Computed values

At the HSE06-D3(BJ)//r2SCAN+rVV10 level, the reaction O-SiH2(NHtBu)* + MeOH → O-SiH2(OMe)* + tBuNH2 (co-reactant's ligand exchange; following O-H* + SiH2(NHtBu)2 → O-SiH2(NHtBu)* + tBuNH2; the grafted Si is bonded to one O of the surface) on hydroxylated α-cristobalite SiO₂(101) (single silanols, 4.9 OH/nm²) (in-plane supercell area of 1.63 nm²) (remark: r2SCAN+rVV10 missed its lab check on barriers; a higher saddle may lie on the way; the saddle covers only part of the step) shows an Ea (from the adsorbed state) of 0.73 eV, an energy of the activated complex with the isolated reactants taken as zero of -0.12 eV and an overall barrier for reaction and desorption, taken as the largest uphill energy difference from any earlier to any later state of 0.79 eV.